Simulation summary

Hg3CdS4 (space group P-43m) by HSE06 → strong optical absorption onset E_onset at 10 μm⁻¹ 2.012 eV, spectral reflectance at 589 nm 23.08 %, real part of the complex refractive index at 589 nm 2.743, 589 nm extinction coefficient 0.503, real part of the complex refractive index at 193 nm 2.415, 193 nm extinction coefficient 1.125
tetragonal Zr8NiRuGa2 (space group P422, tetragonal) by PBEsol → elastic stiffness constant C44 23.61 GPa, νH 0.388, longitudinal sound speed in the polycrystalline material 4.616 km/s, polycrystalline shear wave velocity 1.974 km/s, θD^el 248.1 K
tetragonal VPt2Ge (space group I4/mmm, tetragonal) by OFR2 (remark: not the ground state) → magnetic moment 0.3 μB/atom
CrMoF6 (space group R-3) by PBEsol → E_f -2.4 eV/atom
HgPbSSe (space group P2/m), at 1.5 GPa by PBEsol (remark: doubtful: the reference from which the result counts may be unsound) → ΔV/V0 -29.52 %
cubic perovskite SrTaO3, +4.5% biaxial strain parallel to (110), zero out-of-plane strain by r2SCAN → N(E) within ~0.2 eV of EF 0.261 states/eV per atom, elastic strain energy 66.11 meV per atom, average of the two in-plane principal stresses (tension taken as positive) 16.22 GPa
tetragonal BaAgSn6 (space group P4/mmm, tetragonal) by PBEsol → E_f -0.2 eV/atom
monoclinic Bi2ScS4I (space group C2/m, monoclinic) by PET-MAD-S 1.6 (machine-learned potential) → Voigt–Reuss–Hill shear modulus 22.11 GPa, VRH-averaged elastic modulus E 54.36 GPa, νH 0.230, longitudinal sound speed in the polycrystalline material 3.355 km/s, polycrystalline shear wave velocity 1.988 km/s, θD^el 219.5 K
2H-copper aluminum oxide, applied [1-100]–[0001] shear of +6.75% by HSE06 → theoretical min. direct gap 4.016 eV, elastic strain energy 4.976 meV per atom, shear component of the stress tensor 2.373 GPa
tetragonal Ti2ZnGa (space group P4/mmm, tetragonal), +3.6% biaxial strain parallel to (001), zero out-of-plane strain by r2SCAN → average nearest-neighbor distance 2.822 Å, minimum first-shell distance around Zn 2.822 Å, maximum distance from Zn to its first-shell neighbors 2.932 Å
trigonal In2Al4As3Sb3 (space group P3m1, trigonal) by HSE06 → theoretical min. direct gap 0.435 eV
Sn2SSe3 (space group P3m1) by rev-vdW-DF2 (remark: doubtful: it relaxed to a cell whose proportions differ from the given one's by over 8%) → N(E) within ~0.2 eV of EF 0.465 states/eV per atom